Within DFT (r2SCAN), Mg₃ZnO₄ [C2/m] (ε_biax = +1.6% in the (010) plane, all other strains zero) is found to have a mean nearest-neighbor separation of 2.119 angstrom, a min. O–1NN distance of 2.110 angstrom and a distance from O to its farthest first-shell neighbor of 2.163 angstrom.

Within DFT (r2SCAN), rhombohedral BiFeO₃ [R3c] (biaxially strained by +2% in the (101̄0) plane) is found to have a largest local spin magnetic moment μ_spin of 3.880 μB, an energy difference ΔE with respect to the unstrained lattice of 3.597 meV atom⁻¹ and a mean in-plane stress σ∥ (positive = tensile) of 2.190 GPa. In experiments on unstrained BiFeO3 (R3c), the ordered moment is 3.75 μB (for Fe).

Within CAM-B3LYP, Sc2Se2Te [Immm] (at 2 GPa) is found to have a calculated direct band gap of 4.707 eV.

Within PET-OMat-S (machine-learned potential), Ru₂CoAl₃ [P4/mmm] is found to have an atomic volume of 13.0 A^3/atom.